Simulation summary

r²SCAN Berry phase and orbital centroids run on h-BN strained by (+2, +2)% with C substituting for B at (-1,-1) and (-1,-2) and for N at (-1,-2) and (-1,0) finished: permanent dipole difference of the optical transition = 21.7 D